Simulation summary

Ga3Al3P2Sb4 (P3m1, #156) by r2SCAN+D3(BJ) (remark: doubtful: it includes the strain energy of another functional's geometry) -> energy of formation -0.3 eV per atom
Cs4K2Rb2Se3S (Fmm2) by r2SCAN+rVV10+SOC (remark: doubtful: it includes the strain energy of another functional's geometry) -> energy of formation -1.3 eV per atom
B4P2AsSb (P-4m2, #115) by LDA -> energy of formation -0.1 eV per atom
BaGe2Si2 (P-3m1, #164) by PBEsol -> energy of formation -0.2 eV per atom
Ga2TeSH2 (P1, #1) by PET-OMat-S+D3(BJ) (machine-learned potential) -> energy of formation -0.3 eV per atom
Ag2ZnGeSeTe3 (Cm, #8) by r2SCAN+SOC -> energy of formation -0.2 eV per atom
Sn3C (R-3m, #166) by BEEF-vdW -> energy of formation 0.5 eV per atom
CuGe2As3 (Cc) by PBEsol -> energy of formation 0.0 eV per atom
Co2NiPt2Cu (I4/mmm, #139) by PBEsol -> energy of formation -0.1 eV per atom
Ag2CuAl (P4mm, #99) by BLYP -> energy of formation -0.1 eV per atom
RbCdYBr5Cl (P1, #1) by r2SCAN -> energy of formation -1.9 eV per atom
Ag2GeSeTe (P21/m, #11) by LAK (remark: doubtful: it includes the strain energy of another functional's geometry) -> energy of formation 0.0 eV per atom